{"compound": "CuAl₂", "space_group": "I4/mcm, #140", "system": "O in an interstitial position, p(O₂) = 1 bar, compound formation neglected", "method": "RPBE on rescaled r²SCAN geometries", "remark": "not checked against measurements; beyond the dilute limit, so only a formal value", "log10 of the solubility in O atoms per host atom (100 °C)": 38.7, "log10 of the solubility in O atoms per host atom (400 °C)": 19.2, "log10 of the solubility in O atoms per host atom (800 °C)": 10.2}
{"compound": "IrSi", "space_group": "Pnma, #62", "system": "O in an interstitial position, in equilibrium with H₂O and H₂ at 1 bar each, compound phases excluded", "method": "PBEsol on rescaled r²SCAN geometries", "remark": "not checked against measurements", "log10 of the solubility in O atoms per host atom (100 °C)": -37.0, "log10 of the solubility in O atoms per host atom (400 °C)": -21.5, "log10 of the solubility in O atoms per host atom (800 °C)": -14.2}